First-principles data

At the rev-vdW-DF2 level, COOH(ads) on Ir(111) (1.9 CH3C5H4/nm² preadsorbed) (in-plane cell area 1.61 nm²) shows a d_min(O–Ir), adsorbate O to surface Ir of 2.22 Å, a d_min(C–Ir), adsorbate C to surface Ir of 1.98 Å, a longest intra-adsorbate O-C bond length of 1.34 Å and a d(O–H) in the adsorbate of 0.98 Å.